Simulation summary

HSE06 predicts that ZnRhSr (100) [P4/nmm] (film thickness 11.2 Å) (remark: doubtful: it includes the strain energy of another functional's geometry) has an E_surf of 0.87 J m⁻². LDA gives Pt5Fe (10-10) [P-62m] (film thickness 8.2 Å) (remark: doubtful: it includes the strain energy of another functional's geometry) an E_surf of 2.69 J m⁻². MS1 gives PdTi5 (110) [P4/mmm] (film thickness 4.1 Å) (remark: doubtful: it includes the strain energy of another functional's geometry) an E_surf of 1.79 J m⁻². HSE06 gives Hf3BSe3 (010) [P21/m] (film thickness 7.1 Å) (remark: doubtful: it includes the strain energy of another functional's geometry) an E_surf of 1.50 J m⁻². HSE06 gives Sn4CuAuCo2 (10-10) [P-3m1] (film thickness 7.0 Å) (remark: doubtful: it includes the strain energy of another functional's geometry) an E_surf of 1.03 J m⁻². r²SCAN gives Ga2InSc2N5 (001) [C2/m] (film thickness 9.9 Å) an E_surf of 1.96 J m⁻². SCAN+rVV10 gives Sn2RhCa (001) [Cmcm] (film thickness 11.2 Å) (remark: doubtful: it includes the strain energy of another functional's geometry) an E_surf of 1.13 J m⁻². TM predicts that NiSrSi2 (10-10) [R-3m] (film thickness 5.6 Å) (remark: doubtful: it includes the strain energy of another functional's geometry) has an E_surf of 1.50 J m⁻². r²SCAN gives RhSr2 (110) [Fm-3m] (film thickness 10.2 Å) an E_surf of 0.61 J m⁻². r²SCAN predicts that CuRbTe3 (001) [C2/c] (film thickness 7.7 Å) has an E_surf of 0.17 J m⁻². HSE06 gives Ga5AgCa6 (010) [Cmmm] (film thickness 15.3 Å) (remark: doubtful: it includes the strain energy of another functional's geometry) an E_surf of 0.69 J m⁻². r²SCAN gives Ga2Te5 (101) [I4/m] (film thickness 15.4 Å) an E_surf of 0.29 J m⁻². HSE06 gives the (100) surface of MgNi2P2 [I4/mmm] (9.6 Å film) (remark: doubtful: it includes the strain energy of another functional's geometry) an E_surf of 1.13 J m⁻². GGA-PBEsol predicts that MnHf5Sb2 (101) [I4/mcm] (film thickness 12.2 Å) has an E_surf of 1.78 J m⁻². GGA-PBEsol predicts that the (001) surface of RhPt2Pd8 [C2/m] (11.8 Å film) has an E_surf of 2.23 J m⁻². HSE06 predicts that the (11-20) surface of GdB2 [P6/mmm] (8.2 Å film) (remark: doubtful: it includes the strain energy of another functional's geometry) has an E_surf of 1.93 J m⁻². LDA gives PdBa2Se (11-20) [R-3m] (film thickness 9.1 Å) (remark: doubtful: it includes the strain energy of another functional's geometry) an E_surf of 0.64 J m⁻². SG4 gives the (110) surface of Y2AuP2O [C2/m] (7.7 Å film) (remark: doubtful: it includes the strain energy of another functional's geometry) an E_surf of 1.20 J m⁻². r2SCAN+rVV10 predicts that Ga5CuCo4 (110) [P4/mmm] (film thickness 8.0 Å) (remark: doubtful: it includes the strain energy of another functional's geometry) has an E_surf of 1.67 J m⁻². GGA-PBEsol predicts that CdMgSeTe (010) [Cc] (film thickness 4.4 Å) has an E_surf of 0.29 J m⁻². MACE-MPA-0+D3(BJ) (machine-learned potential) predicts that BiAlCa2O6 (010) [P21/c] (film thickness 5.6 Å) has an E_surf of 1.15 J m⁻². GGA-PBEsol gives the (110) surface of FePt5Zn4 [P4/mmm] (6.0 Å film) an E_surf of 1.96 J m⁻². r²SCAN gives the (11-20) surface of Zr4Sn2CN [P-3m1] (6.6 Å film) an E_surf of 1.78 J m⁻². r²SCAN gives the (11-20) surface of Sc2SiSe [R-3m] (5.7 Å film) an E_surf of 1.48 J m⁻².